Computed values

Q: What does DFT-r2SCAN give for TiMoN$_2$ (space group Pmmn, no. 59)?
A: The MFP below which phonons contribute 50% of κ$_{lat}$ at 300 K (r²SCAN, BTE) is 104.7 nm and the 4-phonon to total scattering rate ratio for heat-carrying modes (phonon BTE, r2SCAN, 300 K) is 1.9 %.

Task: estimate the DFT-HSE06 result for Mg$_2$GaCr$_3$S$_8$ (space group R-3m, no. 166).
Answer: phonon mean free path at 50% cumulative lattice thermal conductivity at 300 K (BTE, HSE06) 128.1 nm and 4ph share of the total scattering rate of heat-carrying phonons at 300 K (HSE06 phonon BTE) 4.6 %

Task: estimate the DFT-r2SCAN result for RbGd2CuSe4 (space group Cmcm).
Answer: incompressibility 48 GPa

Q: What does G0W0@r2SCAN give for TiOF (titanium(III) oxyfluoride) (space group P4/mmm, no. 123)?
A: The reduction in band dispersion at E$_F$ by G₀W₀ corrections to r²SCAN is 8 %, the G0W0 occupied bandwidth (r2SCAN starting point) is 2.52 eV and the Z(E$_F$) from r2SCAN-based G0W0 is 0.533.

Task: estimate the r2SCAN+rVV10 result for AgSbTe (space group Pnma, no. 62).
Answer: shear modulus μ 9 GPa and E 26 GPa

Q: What does DFT-r2SCAN give for ThRu$_2$Si$_2$ (space group I4/mmm, no. 139)?
A: The formation enthalpy is -0.99 eV per atom.

Q: What does the Bethe-Salpeter equation (on r2SCAN's bands) give for scheelite-type barium molybdate (space group I4$_1$/a, no. 88) (gap: HSE06)?
A: The BSE binding energy of the lowest singlet exciton is 2.175 eV, the energy separation from S$_1$ to the first bright excitonic state is 361 meV, the splitting between the lowest singlet and the first non-dark singlet is 165 meV, the total oscillator strength of the lowest bright exciton is 0.35 per nm³, the oscillator strength f of the lowest-energy bright exciton, maximized over light polarization is 1.0 per nm³ and the E(S$_1$) − E(T$_1$) is 326.2 meV.

Task: estimate the an optimally tuned hybrid with spin-orbit coupling result for 4H-ZnS (space group P63mc).
Answer: calculated VBM–CBM gap 4.11 eV
When it is measured, the band gap is 3.85 eV (4H).

Q: What does G0W0@HSE06 with spin-orbit coupling give for Sb$_3$Te$_2$S (space group P-3m1, no. 164)?
A: The signed inversion gap at the G0W0 level (negative when bands are inverted) is -0.36 eV and the energy margin of the topological classification (G0W0) is 0.36 eV.

Q: What does DFT-r2SCAN give for BeInGaSe$_4$ (space group I-4, no. 82)?
A: The formation enthalpy is -0.77 eV per atom.

Q: What does Boltzmann equation in the hybrid HSE06 give for Ag2ZnSnTe4 (space group I-4)?
A: The relative weight of the Wigner coherence term in κ$_{lat}$ at 300 K (BTE with the HSE06 hybrid functional) is 3.98 %, the κ$_L$,max/κ$_L$,min at 300 K (HSE06, BTE) is 1.03, the lattice contribution to the thermal conductivity at 300 K, minimized over direction (Boltzmann equation, HSE06 hybrid functional) is 1.83 W/(m·K), the mode-averaged relative phonon linewidth ⟨Γ/ω⟩ (HSE06 + BTE, 300 K) is 3.27 % and the orientation-averaged phonon thermal conductivity at 300 K calculated with the HSE06 hybrid functional is 1.9 W/(m·K).

Q: What does DFT-r2SCAN give for LaNiSi$_2$ (space group Cmcm, no. 63)?
A: The incompressibility is 115 GPa.

Task: estimate the anisotropic Eliashberg theory in r2SCAN result for Zr$_6$AgIn (space group Pm-3, no. 200).
Answer: anisotropic Migdal–Eliashberg critical temperature T$_c$ calculated with r²SCAN 1.8 K

Task: estimate the DFT-r2SCAN result for Cu2ScSe3 (space group C2/m).
Answer: volume 21.0 Å³/atom

Task: estimate the r2SCAN+U result for Co$_2$V$_2$O$_7$ (cobalt pyrovanadate) (space group P2$_1$/c, no. 14).
Answer: incompressibility 109 GPa

Task: estimate the DFT-HSE06 result for InAs (indium arsenide) (space group P4$_2$/mnm, no. 136).
Answer: HSE06 Fermi surface complexity factor for electrons 0.9, smallest principal electron effective mass (HSE06) 0.04 m₀, HSE06 electron effective mass along the heaviest direction 0.04 m₀, min[E$_{CB2}$(k) − E$_{CB1}$(k)] for k near the CBM (HSE06) 1.3 eV, assured Fermi surface complexity factor for electrons from HSE06 0.9 and assured electron density-of-states effective mass (HSE06) 0.04 m₀